First-principles data

Task: estimate the r2SCAN result for the Y-Ru-Ga compound Y3Ru4Ga4 (I-43m).
Answer: volume-normalized absorption cross section of a small nanosphere in water (400–700 nm) 15 μm²/μm³ and volume-normalized absorption cross section of a small nanosphere in water (700–1350 nm) 5.7 μm²/μm³

Task: estimate the r2SCAN result for the Zr-Rh-Ir compound Zr4Rh5Ir (C2/m).
Answer: volume-normalized absorption cross section of a small nanosphere in water (400–700 nm) 11 μm²/μm³ and volume-normalized absorption cross section of a small nanosphere in water (700–1350 nm) 4.2 μm²/μm³

Q: What does r2SCAN give for the Ca-Mg-Cu compound CaMg2Cu3 (P63/mmc)?
A: The volume-normalized absorption cross section of a small nanosphere in water (400–700 nm) is 24 μm²/μm³ and the volume-normalized absorption cross section of a small nanosphere in water (700–1350 nm) is 2.8 μm²/μm³.

Task: estimate the r2SCAN result for the Ag-In-Ga compound Ag8In4Ga (Pmm2).
Answer: volume-normalized absorption cross section of a small nanosphere in water (400–700 nm) 13 μm²/μm³ and volume-normalized absorption cross section of a small nanosphere in water (700–1350 nm) 1.7 μm²/μm³

Task: estimate the r2SCAN result for the La-Al compound LaAl2 (P6/mmm).
Answer: volume-normalized absorption cross section of a small nanosphere in water (400–700 nm) 15 μm²/μm³ and volume-normalized absorption cross section of a small nanosphere in water (700–1350 nm) 5.7 μm²/μm³

Task: estimate the r2SCAN+rVV10 result for Ag5PTe6 (C2/m).
Answer: volume-normalized absorption cross section of a small nanosphere in water (400–700 nm) 18 μm²/μm³ and volume-normalized absorption cross section of a small nanosphere in water (700–1350 nm) 6.5 μm²/μm³

Task: estimate the r2SCAN result for the Mg-Pd-Ga compound Mg3PdGa (Pm).
Answer: volume-normalized absorption cross section of a small nanosphere in water (400–700 nm) 12 μm²/μm³ and volume-normalized absorption cross section of a small nanosphere in water (700–1350 nm) 3.3 μm²/μm³

Task: estimate the r2SCAN result for copper zinc fluoride (CuZnF6) (R-3).
Answer: volume-normalized absorption cross section of a small nanosphere in water (400–700 nm) 38 μm²/μm³ and volume-normalized absorption cross section of a small nanosphere in water (700–1350 nm) 9.8 μm²/μm³

Task: estimate the r2SCAN result for the Mg-Ni-Sn compound Mg14NiSn (P-6m2).
Answer: volume-normalized absorption cross section of a small nanosphere in water (400–700 nm) 6.7 μm²/μm³ and volume-normalized absorption cross section of a small nanosphere in water (700–1350 nm) 2.1 μm²/μm³

Q: What does r2SCAN give for Zr3HfC2S2 (P3m1)?
A: The volume-normalized absorption cross section of a small nanosphere in water (400–700 nm) is 22 μm²/μm³ and the volume-normalized absorption cross section of a small nanosphere in water (700–1350 nm) is 5.6 μm²/μm³.

Task: estimate the r2SCAN result for silver gold germanide (Ag3Au4Ge) (I4/mmm).
Answer: volume-normalized absorption cross section of a small nanosphere in water (400–700 nm) 21 μm²/μm³ and volume-normalized absorption cross section of a small nanosphere in water (700–1350 nm) 3.2 μm²/μm³

Task: estimate the r2SCAN result for ZnSrSbH (P4/nmm).
Answer: volume-normalized absorption cross section of a small nanosphere in water (400–700 nm) 2.8 μm²/μm³ and volume-normalized absorption cross section of a small nanosphere in water (700–1350 nm) 0.03 μm²/μm³